Task: estimate the RPBE on rescaled r2SCAN geometries result for C_i in Ag (silver) (space group Fm-3m) (P_CH4 = P_H2 = 1 bar, solid solution only, compounds not considered) (remark: the same calculation in r2SCAN missed its lab check on heats of solution).
Answer: log10 of the solubility in C atoms per host atom (100 °C) -62.8, log10 of the solubility in C atoms per host atom (400 °C) -32.3 and log10 of the solubility in C atoms per host atom (800 °C) -18.0